{"formula": "GdB", "sg": "R3̄m", "xc": "r2SCAN+rVV10", "sliding energy barrier [meV/Å²]": 1.03, "interlayer sliding barrier (at the harder gap if there are two) [meV/Å²]": 1.03}
{"formula": "CrZr3Se8", "sg": "R-3m", "xc": "r2SCAN+rVV10", "sliding energy barrier [meV/Å²]": 2.97, "interlayer sliding barrier (at the harder gap if there are two) [meV/Å²]": 2.97}
{"formula": "VRuTe₃", "sg": "P2₁/m", "xc": "r2SCAN+rVV10", "sliding energy barrier [meV/Å²]": 4.85}
{"formula": "Sr₂Te", "sg": "R3̄m", "xc": "vdW-DF3-opt2", "sliding energy barrier [meV/Å²]": 3.31, "interlayer sliding barrier (at the harder gap if there are two) [meV/Å²]": 3.31}
{"formula": "PbSe₃", "sg": "P2₁/m", "xc": "optB86b-vdW", "sliding energy barrier [meV/Å²]": 28.99, "interlayer sliding barrier (at the harder gap if there are two) [meV/Å²]": 28.99}
{"formula": "ScGeTe₄", "sg": "Cmc2₁", "xc": "r2SCAN+D4", "sliding energy barrier [meV/Å²]": 6.03, "interlayer sliding barrier (at the harder gap if there are two) [meV/Å²]": 6.03}
{"formula": "Cr₂MgF₁₂", "sg": "P1̄", "xc": "r2SCAN+rVV10", "sliding energy barrier [meV/Å²]": 6.32, "interlayer sliding barrier (at the harder gap if there are two) [meV/Å²]": 6.32}
{"formula": "CrBr₂Cl", "sg": "C2/m", "xc": "r2SCAN+rVV10", "sliding energy barrier [meV/Å²]": 1.26, "interlayer sliding barrier (at the harder gap if there are two) [meV/Å²]": 1.26}
{"formula": "RbWOBr4", "sg": "C2/m", "xc": "r²SCAN", "sliding energy barrier [meV/Å²]": 1.74, "interlayer sliding barrier (at the harder gap if there are two) [meV/Å²]": 1.74}
{"formula": "TaZr₃Se₈", "sg": "P3̄m1", "xc": "r2SCAN+D4", "sliding energy barrier [meV/Å²]": 2.14, "interlayer sliding barrier (at the harder gap if there are two) [meV/Å²]": 2.14}